Computed values

Crystal, Space group, Case, Method, Remark, Result
HfZr2N3 (10-10) surface, P-3m1, 8.3 Å film, DFT (LDA), -, average DOS within approximately ±0.2 eV of the Fermi level 0.495 states/eV per atom
Ti2SiTe6 (010) surface, C2/m, 5.4 Å film, revPBE, -, average DOS within approximately ±0.2 eV of the Fermi level 0.879 states/eV per atom
BaSi (barium monosilicide), Cmcm, -, DFT-r2SCAN, -, average DOS within approximately ±0.2 eV of the Fermi level 0.248 states/eV per atom
VS2 (vanadium disulfide), P-3m1, "nanosheet, 1 layer", LDA (VWN), -, average DOS within approximately ±0.2 eV of the Fermi level 0.789 states/eV per atom
WTiO4, Imm2, "(100) surface, 8.0 Å film", DFT-PBE, doubtful, average DOS within approximately ±0.2 eV of the Fermi level 0.722 states/eV per atom; spin polarisation near the Fermi level -8.55 %
Pt5PdSi3, C2, "(100) surface, 12.3 Å film", DFT-r2SCAN, -, average DOS within approximately ±0.2 eV of the Fermi level 0.333 states/eV per atom
hexagonal vanadium diboride (11-20) surface, -, 6.0 Å film, DFT-PBE, -, average DOS within approximately ±0.2 eV of the Fermi level 0.347 states/eV per atom
K (potassium), Im-3m, "(001) slab, 10.4 Å film", DFT (LDA), "doubtful: the k-mesh, or the interpolation on it, may be too coarse", average DOS within approximately ±0.2 eV of the Fermi level 1.063 states/eV per atom
Au (gold), -, "(111) thin film, about 12 Å thick, with Ag for the outermost Au", LDA+SOC, doubtful, average DOS within approximately ±0.2 eV of the Fermi level 0.299 states/eV per atom
MnFeNi2 (100) surface, I-4m2, 5.3 Å film, DFT-PBE, -, average DOS within approximately ±0.2 eV of the Fermi level 1.001 states/eV per atom; highest spin moment of any atom 3.803 μ_B
orthorhombic platinum silicide (001) surface, Pnma, 5.9 Å film, DFT-PBE, -, average DOS within approximately ±0.2 eV of the Fermi level 0.522 states/eV per atom
InGaNSb (11-20) surface, R3m, 9.7 Å film, PW91, -, average DOS within approximately ±0.2 eV of the Fermi level 0.127 states/eV per atom
CrB-type YGe, Cmcm, -, PW91, -, average DOS within approximately ±0.2 eV of the Fermi level 0.516 states/eV per atom; mean Fermi velocity ⟨v_F⟩ 4.458 10⁵ m/s
Ge3C (11-20) surface, P-6m2, 3.6 Å film, DFT-PBE, doubtful, average DOS within approximately ±0.2 eV of the Fermi level 0.393 states/eV per atom
CoAg (11-20) surface, P-6m2, 8.0 Å film, DFT-PBEsol, -, average DOS within approximately ±0.2 eV of the Fermi level 1.062 states/eV per atom; spin polarisation near the Fermi level -66.84 %; highest spin moment of any atom 1.773 μ_B
ZrSeTe, P3m1, -, DFT-r2SCAN, -, average DOS within approximately ±0.2 eV of the Fermi level 0.183 states/eV per atom; mean Fermi velocity ⟨v_F⟩ 3.981 10⁵ m/s
PdNiGeSi (001) surface, P21/m, 18.0 Å film, DFT-PBE, -, average DOS within approximately ±0.2 eV of the Fermi level 0.362 states/eV per atom
PdPb2, I4/mcm, "(101) surface, 9.1 Å film", DFT-PBE, doubtful, average DOS within approximately ±0.2 eV of the Fermi level 0.559 states/eV per atom
AuAgAl (11-20) surface, R3m, 7.4 Å film, RPBE, -, average DOS within approximately ±0.2 eV of the Fermi level 0.301 states/eV per atom
ordered Zr0.5Ti0.5Si2 (001) surface, C2/m, 7.2 Å film, DFT-PBEsol, -, average DOS within approximately ±0.2 eV of the Fermi level 0.401 states/eV per atom
TaNb3O8, Cmmm, "(010) surface, 3.5 Å film", DFT (LDA), -, average DOS within approximately ±0.2 eV of the Fermi level 0.613 states/eV per atom
Fe2PBr, P4mm, "nanosheet, 2 layers", rev-vdW-DF2, -, average DOS within approximately ±0.2 eV of the Fermi level 0.707 states/eV per atom; spin polarisation near the Fermi level -19.14 %; highest spin moment of any atom 2.262 μ_B
Ni2Cu3 (001) surface, Immm, 18.6 Å film, DFT-PBEsol, doubtful, average DOS within approximately ±0.2 eV of the Fermi level 0.836 states/eV per atom
Hf2TiN3 (001) surface, Immm, 18.7 Å film, DFT-PBEsol, -, average DOS within approximately ±0.2 eV of the Fermi level 0.491 states/eV per atom